At the PET-OMat-S (machine-learned potential) level, Cd1 Pb1 Se1 Te1 [No. 160] (under 8 GPa pressure) (remark: without LO-TO splitting) shows a highest Γ-point phonon frequency of 164 cm-1.

According to DFT (PBE), ordered W0.5Mo0.5O3 [No. 38] (under 1.5 GPa pressure) (remark: without LO-TO splitting) has a highest Γ-point phonon frequency of 954 cm-1.